1. YSnGe (Cmcm): r2SCAN ΔE_f -0.7 eV per atom
2. PbCu11Zn6AlGe5Se24 (P1): HSE06 net magnetization 0.0 Bohr magnetons per atom
3. PbS (lead(II) sulfide) (P4/ncc): r2SCAN+rVV10 mass density 7.50 g/cm3, formation energy ΔE_cp relative to the most competing phases 36 meV/atom, cohesion energy 3.72 eV per atom; vs measured: PbS (Fm-3m): density 7.5 g/cm³ (300 K), cohesive energy 574.2 kJ/mol (298.15 K, atomisation enthalpy at 298 K)
4. Li3As (lithium arsenide) (P63/mmc): r2SCAN net magnetization 0.0 Bohr magnetons per atom
5. Ni9Cu3Ge4Si2 (P-62m): r2SCAN ΔE_f -0.2 eV per atom
6. MgV2O4 (I41/amd), (103) face: r2SCAN γ_surf 1.7 J m⁻²
7. CrWO6 (P-1): r2SCAN+U+rVV10 volume 12 A^3/atom
8. BeGeSb2 (I-42d), (114) face: band alignment in G0W0 (on r2SCAN's bands) IP (G0W0) 5.14 eV, depth of the G0W0 conduction band minimum below the vacuum level at the most stable surface 4.48 eV
9. LaRuSi (P4/nmm): r2SCAN ΔE_f -0.8 eV per atom
10. Nb8FeSi3 (P422): r2SCAN volume 16 A^3/atom
11. CoNi3Ge4 (Pm), (011) surface: r2SCAN non-dissociative H2 adsorption energy with the r2SCAN functional -0.33 eV
12. Sc30Si19 (P-31m): r2SCAN volume 20 A^3/atom
13. Pd9S (I4/mmm), (001) surface: r2SCAN+rVV10 work function φ 5.3 eV
14. ordered Cd0.5Zn0.5S (Pna21): r2SCAN calculated minimum direct band gap 2.07 eV
15. Pd4Ag3Hg (R-3m): r2SCAN volume 16 A^3/atom
16. NiV2F12 (P21): r2SCAN+U+rVV10 volume 12 A^3/atom
17. Dy2Ge2O7 (dysprosium pyrogermanate) (P41212): PBEsol ΔE_f -2.7 eV per atom
18. ZrAs2 (zirconium diarsenide) (I4/mcm), (110) face: r2SCAN work function φ 5.3 eV
19. Ta2SiTe4 (P21/c): r2SCAN+rVV10 volume 26 A^3/atom
20. BaMgGa (P4/nmm): r2SCAN average energy of a set of vacancies 1.30 eV
21. CuInZrS3 (Pnma): r2SCAN volume 22 A^3/atom
22. Pd(SeO3)2 (P-3): r2SCAN+rVV10 bulk modulus 51 GPa
23. Zr3TaN2 (Cmcm), (201) face: r2SCAN γ_surf 2.3 J m⁻²
24. HgV2O6 (mercury(II) metavanadate) (Pbca): r2SCAN+rVV10 mass density 6.37 g/cm3, formation energy ΔE_cp relative to the most competing phases -22 meV/atom, cohesion energy 5.18 eV per atom
25. orthorhombic strontium stannate (Pnma), (101) face: r2SCAN γ_surf 1.3 J m⁻²
26. O3-sodium chromite: HSE06 calculated bandgap energy 4.9 eV
27. Si4B4O7N4H2 (C2): r2SCAN mass density 2.12 g/cm3, formation energy ΔE_cp relative to the most competing phases 14 meV/atom, cohesion energy 6.17 eV per atom
28. TaMnSb (P4/nmm): r2SCAN bulk modulus 98 GPa
29. Sc6IrO12 (R-3): r2SCAN volume 11 A^3/atom
30. BaCuAl3N4 (P-1), (100) face: r2SCAN electron affinity χ from a semilocal functional -0.27 eV, E_vac − E_VBM (semilocal DFT) 1.66 eV
31. ZnBeS2 (Pna21): HSE06 calculated minimum direct band gap 4.75 eV
32. KPtIn3 (P4/nmm), (001) face: r2SCAN+rVV10 γ_surf 0.2 J m⁻²